Computed values

| crystal | case | method | remark | Al 2p3/2 XPS binding energy referred to the vacuum level of the surface before adsorption and calibrated to a single measured peak [eV] |
|---|---|---|---|---|
| clean (0001)-oriented α-Al₂O₃ surface | surface Al atom (bonded to 3 O, and to O of the adsorbate; 0.2 Å above the adsorbate-free surface's top heavy atom) beside intact adsorbed N2O, surface coverage 0.73 nm⁻² | HSE06 ΔSCF on r2SCAN+rVV10 geometries | its calibration, in a metal, may not carry over | 78.88 |